1. CHOH/Ru(10-15): rev-vdW-DF2 shortest C–Ru bond length between adsorbate and surface 2.05 Å, r(C–H) within the adsorbate 1.11 Å, r(C–O) within the adsorbate 1.38 Å, r(O–H) within the adsorbate 0.99 Å
2. CHOH adsorbed on Ru/Si-terminated CsCl-type RuSi(110): rev-vdW-DF2 shortest C–Ru bond length between adsorbate and surface 1.96 Å, r(C–H) within the adsorbate 1.10 Å, r(C–O) within the adsorbate 1.32 Å, r(O–H) within the adsorbate 0.99 Å